Calculated properties

When triclinic Al₁₆As₅P₁₀Si [P1, triclinic] (intermediate pair) is calculated with vdW-DF2 (remark: doubtful: it includes the strain energy of another functional's geometry), the pair interaction energy E_int (negative values indicate attraction) is -0.116 eV. When the V_{Pd}× defect in tetragonal AgPdZr₄ [P4/mmm, tetragonal] (24 atoms/cell) is calculated with r2SCAN meta-GGA, the DOS within ~0.4 eV of EF is 0.663 states/eV per atom. We ran r²SCAN+rVV10 on the In_{Zn} defect in orthorhombic CdTe₃Zn₂ [Cmc2₁, orthorhombic] (dopant: In, 25%) and found that its computed largest spacing between adjacent energy levels near the Fermi level is 0.921 eV and its computed E_LUMO − E_HOMO is 0.000 eV. When the Sc_{Ca} defect (16-fold site) in monoclinic Au₂Ca₃Ga₇ [C2/m, monoclinic] (site fraction 1/9) is calculated with r2SCAN meta-GGA, the ΔE_sub is 0.0 eV. When monoclinic AlTl₈ [C2/m, monoclinic] is calculated with DFT (PBEsol), the computed band gap Eg is 0.0 eV. When the (100) surface of IrB [Cmcm] (6.0 Å film) is calculated with TASK, the computed band gap Eg is 0.0 eV. When a (111) slab of cubic neptunium dihydride [Fm3̄m, cubic] (5.9-Å-thick slab) is calculated with DFT (PBEsol) (remark: not the ground state), the WF is 3.3 eV. We ran DFT (PBEsol) on tetragonal Cu₂NbZn₃ [P4/mmm, tetragonal] and found that its cell volume per atom is 13 Å3/atom. We ran r²SCAN+D3(BJ) on a (001) slab of monoclinic La₂O₆SnSr [P2₁/c, monoclinic] (12.0-Å-thick slab) and found that its conduction band minimum below the vacuum level is 2.7 eV. We ran HSE06 hybrid DFT on a neutral As vacancy (site 1 of 3) in In3Ga4As7 [R3] (28-atom cell, from the pure elements) (remark: doubtful: it includes the strain energy of another functional's geometry) and found that its formation energy is 3.2 eV. We ran r2SCAN meta-GGA on the (010) surface of La2CoAg [P21/m] (11.1 Å film) and found that its surface energy σ is 0.8 J/m². We ran r²SCAN+rVV10 on the Nbᵢ× defect in monoclinic yttrium orthoniobate [P2/c, monoclinic] (24-atom supercell, elemental reference states) and found that its formation energy is 3.1 eV. We ran r²SCAN+D3(BJ) on vanadium at the tin position in monoclinic GeS₂Se₄Sn₂ [C2/m, monoclinic] (site fraction 1/6) and found that its ΔE_sub is -0.6 eV. When the Rh_{Co} defect in tetragonal CoPdPtV [I4̄m2, tetragonal] (site fraction 1/8) is calculated with PET-OMat-S (machine-learned potential), the ΔE_sub is -0.3 eV. We ran DFT (PBEsol) on a (101̄0) slab of hexagonal Au₅Sc [P6̄2m, hexagonal] (17.3-Å-thick slab) and found that its WF is 4.8 eV. We ran DFT-LDA on the (10-11) surface of HgAs2 [P-3m1] (8.4 Å film) (remark: doubtful) and found that its WF is 4.7 eV. When Bi substituting for Ir in IrGe4 [P3121] (1 in 6) is calculated with HSE06 hybrid DFT, the DOS within ~0.4 eV of EF is 0.240 states/eV per atom. We ran r2SCAN meta-GGA on rhombohedral Mn₃Sn₂ [R3̄m, rhombohedral] (remark: not the ground state; doubtful) and found that its formation enthalpy is 0.0 eV per atom. We ran WC on tetragonal AgCu₂Zn₃ [P4/mmm, tetragonal] and found that its computed band gap Eg is 0.0 eV. When tetragonal FeMn₄Ti₅ [P4/mmm, tetragonal] is calculated with BEEF-vdW, the DOS within ~0.4 eV of EF is 0.993 states/eV per atom, the DOS spin polarization near EF is -54.45 % and the maximum spin magnetic moment on a single atom is 1.173 μ_B. We ran DFT (PBEsol) on a (100) slab of tetragonal Ga₂IrTi₅ [I4/mmm, tetragonal] (11.3-Å-thick slab) and found that its surface energy σ is 2.0 J/m². When the V_{Zr}× defect (site 3 of 3) in trigonal SeTe₇TiZr₃ [P3m1, trigonal] (36-atom supercell, elemental reference states) is calculated with HSE06+D3(BJ) (remark: doubtful: it includes the strain energy of another functional's geometry), the formation energy is 5.8 eV. When the V_{Zn}× defect (site 2 of 3) in monoclinic MgO₆Zn₅ [P2, monoclinic] (24-atom supercell, elemental reference states) is calculated with r2SCAN meta-GGA, the formation energy is 6.0 eV. When a (010) slab of orthorhombic Hg₂Se₄TeZn₃ [Imm2, orthorhombic] (6.3-Å-thick slab) is calculated with GAM, the ionisation energy is 4.7 eV.